Within DFT-HSE06, trigonal CaLa₄Te₇ in P3̄m1 is found to have a theoretical Eg^dir of 2.26 eV.
trigonal MgInGaTe₄ in P3m1 was studied in HSEsol, where its theoretical Eg^dir equals 0.62 eV, its density ρ equals 5.33 g/cm3 and its energy relative to competing phases equals 22 meV/atom.
Within r2SCAN+rVV10, orthorhombic CsLi₂Br₃ in Immm is found to have a theoretical Eg^dir of 5.09 eV.
Within DFT-r2SCAN, cubic Rb₂HgNiF₆ in Fm3̄m is found to have a theoretical Eg^dir of 1.84 eV.
CsCo2F7 in P4/mmm was studied in r2SCAN+U, where its theoretical Eg^dir equals 2.49 eV.
monoclinic BaAg₂PbS₃ in P2₁/m was studied in DFT-HSE06, where its theoretical Eg^dir equals 2.11 eV, its density ρ equals 6.20 g/cm3 and its energy relative to competing phases equals 34 meV/atom.
Be2CoBO3F3 in Cm was studied in r2SCAN+U+rVV10, where its theoretical Eg^dir equals 3.95 eV.
tetragonal TiCl₂F in P4₂/mmc was studied in r2SCAN+U+rVV10, where its theoretical Eg^dir equals 1.84 eV.